First-principles data

Hg6TeS2Se3 (Cm); r2SCAN meta-GGA; DOS within ~0.4 eV of EF 0.051 states/eV per atom